DFT results

Sc2GaTe in P63/mmc, (10-12) surface by r²SCAN → surface energy 1.04 J/m²
MgPt2Al2 in I4/mmm, (114) surface by GGA-PBEsol → surface energy 1.31 J/m²
monoclinic lithium bismuth zinc oxide Li3BiZn2O6(131) surface in C2/m, monoclinic by r²SCAN+rVV10 → surface energy 0.97 J/m²
rhombohedral Nb6Ni16Ge3As4(20-25) surface in R-3m, rhombohedral, non-spin-polarized by r²SCAN → surface energy 1.89 J/m²
tetragonal ordered Mg0.2Zn0.8MoAl2(312) surface in I4/m, tetragonal by r²SCAN → surface energy 1.92 J/m²
hexagonal ordered W0.5Mo0.5B4(20-21) surface in P-6m2, hexagonal by r²SCAN → surface energy 2.98 J/m²
orthorhombic tungsten oxide WO3(010) surface in Pnma, orthorhombic by r²SCAN → surface energy 0.07 J/m²
rhombohedral titanium tantalum oxide TiTa3O6(11-20) surface in R-3, rhombohedral by r²SCAN → surface energy 1.28 J/m²
tetragonal Sc-Ag-Ga-Sn compound Sc8Ag4Ga3Sn(101) surface in P4/mmm, tetragonal by r²SCAN → surface energy 1.20 J/m²
trigonal Fe-Co-Ru compound Fe2Co9Ru(10-11) surface in P-3m1, trigonal by r²SCAN → surface energy 2.59 J/m²
orthorhombic ordered In0.5Ga0.5I2(111) surface in Pnna, orthorhombic by r²SCAN+rVV10 → surface energy 0.18 J/m²
monoclinic CaLaMgTaO6(001) surface in Pc, monoclinic by r²SCAN → surface energy 1.44 J/m²